Formula; System; Theory; Remark; Core-level Ga 2p binding-energy shift (relative to its element's mean in the defect-free film) [eV]
a-InGaZnO4 (cooling rate 3 K/ps); "Ga atom (with a share of the trapped electrons; neighbours O at 1.88, 1.90, 1.98 and 2.01 Å; nearest metal In at 2.62 Å; 4.37 Å from the defect) at interstitial H (charge -1; as a hydroxyl; nearest metals Ga at 2.2 Å, In at 2.5 Å, Zn at 2.6 Å, Ga at 2.7 Å and Ga at 2.8 Å)"; r2SCAN ΔSCF; "not checked against measurements; a learned potential made the glass; it may ionize in a larger cell; metals trap two of the electrons, and in HSE06 such forms are almost never as stable as charge +1; includes a lasting rearrangement of the glass; without the cell's charged background, about 0.2 eV higher per unit of positive charge"; -0.21